DFT results

When a two-dimensional crystal of chromium iron bromide (CrFeBr6) in R3 (1 layer) is calculated with LDA (remark: not the ground state), the net magnetic moment is 1.00 μB/atom.
We ran MACE-MPA-0+D3(BJ) (machine-learned potential) on the (11-20) Al2AsSb surface in P3m1 (4.2 Å film) and found that its surface energy is 0.68 J/m2.
We ran HSE06 on a two-dimensional crystal of Ga4Te2SeS (remark: doubtful) and found that its electron affinity is 3.47 eV.
When the (010) facet of HfGeO4 (hafnium germanate) in Cmmm (10.0 Å film) is calculated with PBE, the surface energy is 1.19 J/m2.
When N_S (next to 3 Hf) in hafnium tin sulfide (HfSnS4) in P-3m1 (1 in 16) is calculated with PBE+D3(BJ), the lattice constant a is 3.618 Å, the lattice constant c is 11.31 Å, the mean distance from the doped site to its 3 nearest neighbours is 2.061 Å and the change in volume per atom is -3.078 %.
We ran PBEsol on S substituting for I in BaScO2I in C2/c (1 in 6) and found that its lattice constant a is 6.002 Å, its lattice constant b is 13.71 Å, its lattice constant c is 5.622 Å, its mean distance from the doped site to its 21 nearest neighbours is 3.931 Å and its change in volume per atom is -1.374 %.
We ran GW (G0W0 from PBE) on NaSr2O6Cl in Fm-3m and found that its theoretical band gap is 3.65 eV.
When the (10-10) facet of titanium molybdenum nitride (TiMoN2) in P-3m1 (4.9 Å film) is calculated with PBEsol, the density of states within about 0.2 eV of the Fermi level is 0.517 states/eV per atom.
When Sb_Se (site 1 of 3) in Hf2SSe3 in Pm (1 in 12) is calculated with r²SCAN+D3(BJ), the lattice constant a is 6.124 Å, the lattice constant b is 3.715 Å, the lattice constant c is 6.437 Å, the mean distance from the doped site to its 3 nearest neighbours is 2.883 Å and the change in volume per atom is -0.031 %.
When intermetallic Th2Cd in I4/mcm is calculated with r²SCAN, the density of states within about 0.4 eV of the Fermi level is 1.063 states/eV per atom.
We ran SevenNet-0 (machine-learned potential) on intermetallic NiAuSn8 in C222 and found that its formation energy is -0.13 eV/atom.
We ran PBEsol+D3(BJ) on Ga substituting for Ge in Li2SrGeS4 in I-42m (under +0.8% of biaxial strain in the (001) plane, 1 in 4) (remark: doubtful: it includes the strain energy of another functional's geometry) and found that its substitution energy is 0.77 eV.
When the (110) surface of Fe2CoNi in Pmmm (8.1 Å film) is calculated with r²SCAN, the work function is 4.94 eV.
We ran PBE on SnSi3O8 in P2 (remark: doubtful: it includes the strain energy of another functional's geometry) and found that its formation energy is -2.25 eV/atom.
When the (111) facet of Fe (elemental iron) in Fm-3m (3.9 Å film) is calculated with PBEsol (remark: doubtful), the work function is 5.20 eV. Experiment gives Fe (bcc, Im-3m) a work function of 4.81 eV (single crystal, (111) face, photoemission).
We ran rSCAN on the (11-20) alpha-germanium(II) telluride surface (10.4 Å film) and found that its theoretical smallest direct gap is 0.746 eV.
We ran rigid-ion Morse (force field) on the (100) facet of barium strontium zirconium oxide (BaSrZr2O6) in I-42m (11.6 Å film) and found that its surface energy is 1.95 J/m2.
When N_O (4-fold site) in YNbO4 (yttrium orthoniobate) in P2/c (1 in 16) is calculated with PBEsol, the net spin moment of the cell is 1 μB and the largest spin moment on one atom is 0.593 μB.
We ran MACE-MPA-0 (machine-learned potential) on the (010) AlB3N2P2 surface in Cm (4.6 Å film) and found that its surface energy is 0.74 J/m2.
When Vac_S⁰ (site 1 of 2) in VSeS in P-6m2 (36-atom cell, from the pure elements) is calculated with PBE+D3(BJ), the formation energy is 2.10 eV.
We ran PBEsol on NiAs-type chromium(II) telluride and found that its density of states within about 0.4 eV of the Fermi level is 0.665 states/eV per atom, its spin polarisation near the Fermi level is 35.96 % and its largest spin moment on one atom is 3.302 μB. Experiment gives it an ordered moment of 2.45 μB (NiAs type, for Cr).
We ran PET-OMAD-S (machine-learned potential) on Ga_Al (site 2 of 2) in D022 zirconium trialuminide (1 in 27) and found that its substitution energy is -0.09 eV.
We ran AM05 on Al2InGa3As4N2 in Cm and found that its hole mass (harmonic mean over directions) is 0.489 m_e.
We ran MACE-MPA-0 (machine-learned potential) on the (11-20) facet of indium gallium phosphide (InGa4P5) in R3m (3.9 Å film) and found that its surface energy is 0.59 J/m2.